Simulation summary

Crystal & Symmetry & Case & Functional & Remark & Result \\
\hline
amorphous InGaZnO4 & - & reaction Zn-O + HF → Zn-F + H-O of one molecule with one Zn-O bond, at one 2.08 Å bond picked as typical, with the attacked Zn bonded to 5 O, and the leaving O to 3 Zn and 1 In at angles of 86°, 110° and 116° to the bond, in the product & r2SCAN+rVV10 & a learned potential made the glass; other bonds change too; the molecule falls apart with no barrier & net Bader charge of the zinc atom under attack 1.30 e; net atomic charge of the leaving O from Bader analysis -1.28 e; Bader charge on the F atom of the molecule -0.80 e; net atomic charge of the transferred H from Bader analysis 0.62 e \\
the reaction CH3C(CH)O* → CH3CCH* + O* on N/Ti-terminated TiN(100) & - & - & r2SCAN+rVV10//rev-vdW-DF2 & not checked against measurements & surface reaction energy ΔE, each adsorbate in its own cell 1.10 eV \\
fully strained (unrelaxed in-plane) epitaxial Ag layer on Zr(0001) & - & 2 monolayers & r2SCAN+rVV10 & the slab's magnetism may be an artefact & work function 4.27 eV; nearest-neighbour distance between first-layer atoms and substrate Zr atoms 2.98 Å; magnitude of the Hirshfeld spin moment per top-layer atom 0.00 μ_B; top-layer ε$_d$ relative to E$_F$ -4.07 eV \\
c-In$_2$O$_3$ & - & Cr dopant on an In site (CrIn), ground-state configuration in each charge state & DD-r2SCAN & the supercell may bias an open shell's anisotropy; not checked against measurements & slope of the defect formation energy versus biaxial strain in the (001) plane (tensile positive) for charge state 0 92 meV/%; lowest slope of formation energy vs. tensile strain among defect orientations, uniaxial stress along [110], charge 0 26 meV/%; highest slope of formation energy vs. tensile strain among defect orientations, uniaxial stress along [110], charge 0 37 meV/% \\
β-Si$_3$N$_4$ & - & Au dopant on a Si site (AuSi), M$_{tot}$ = 0 μ_B at q = -1, M$_{tot}$ = 1 μ_B at q = -2, metastable state at q = -1 & DD-r2SCAN & a lower electronic state was found; such values missed their lab check & PL FWHM (0 K, electron capture, initial charge -1) 0.45 eV; emission FWHM at 0 K for hole capture in charge state -2 0.44 eV \\
gas-phase dissociation TeMe2⁻ → TeMe⁻ + CH3 & - & - & ωB97M-V//ωB97X-D3(BJ) & not checked against measurements; the ion is at best metastable & reaction energy for dissociation at 0 K 0.05 eV \\
Ga$_2$O$_3$ in the amorphous state & - & 13 O atoms (those within 4 Å of the defect) at an O vacancy holding one H (charge +1; as H on metal; the missing O was bonded to 3 Ga; nearest metals Ga at 1.7 Å, Ga at 1.9 Å, Ga at 2.5 Å, Ga at 3.1 Å and Ga at 3.5 Å) & DFT (r2SCAN) & not checked against measurements; a learned potential made the glass; without the cell's charged background, about 0.2 eV higher per unit of positive charge & site-averaged initial-state O 1s CLBE shift relative to the same sites without the defect 0.18 eV \\
the reaction NH* → H* + N* on Ru(0001) precovered with 5.9 NH per nm² & - & 1.02 nm² cell & r2SCAN+rVV10//rev-vdW-DF2 & the same calculation in rev-vdW-DF2 missed its lab check on clean surfaces' barriers & E$_a$ from the adsorbed reactant 1.20 eV; reverse activation energy relative to the separately adsorbed products 1.32 eV; coverage-induced shift of the transition-state energy from its clean-surface value, both relative to the gas phase 0.68 eV \\
a-In-Zn-O (cation ratio In:Zn = 2:1) & - & In atom (bonded to 4 O; to 5 O without the defect; 2.44 Å from the defect) at an O vacancy (charge +2; the missing O was bonded to 3 In and 1 Zn; nearest metals Zn at 1.9 Å, In at 2.1 Å, In at 2.4 Å, In at 2.9 Å and In at 3.3 Å) & DFT (r2SCAN) & such values missed their lab check, which had only other elements; a learned potential made the glass; includes a lasting rearrangement of the glass & ¹¹⁵In NMR quadrupolar coupling parameter C_Q -248 MHz; EFG asymmetry parameter η 0.50 \\
first transition state in the aqueous cleavage of the Si-N bond of Si(NH2)2-NH in the ring Si(NH2)2NH(SiH2NH) (a cluster model of silicon nitride) by water (helped by H3PO4) & - & 3 further explicit waters, etchant at 1 mol/L, associative path; at this point: Si-O forms & ωB97M-V/SMD//B3LYP-D4 & - & WBI of the Si–N bond to the leaving group 0.78; IAO net charge q(Si) of the central atom 1.74 e; intrinsic atomic orbital (IAO) charge of the departing nitrogen -1.17 e; WBI of the forming Si–O bond 0.14 \\
ordered GeSe$_{0.75}$S$_{0.25}$ & P$\bar{1}$ & B dopant on a Se site (BSe), ordered alloy, Wyckoff position 2i, coordinated by 3 Ge at an average distance of 2.56 Å & r2SCAN+rVV10 & this charge state isn't settled & shortest B–Se separation, defect charge +3 2.01 Å; Δr(B) from the lattice site, q = +3 3.14 Å; shortest B–Se separation, defect charge +1 2.09 Å; Δr(B) from the lattice site, q = +1 1.29 Å; shortest B–Ge separation, defect charge -1 2.10 Å; Δr(B) from the lattice site, q = -1 0.28 Å \\
A-La$_2$O$_3$ & - & missing La atom (VLa), M$_{tot}$ = 1 μ_B at q = 0, M$_{tot}$ = 0 μ_B at q = -1, metastable state at q = 0 & DFT (r2SCAN) & the same atoms are lower as another defect; such energies were too low in their lab check & E$_{em}$ for electron capture at q = 0 (vertical, if radiative) 3.68 eV \\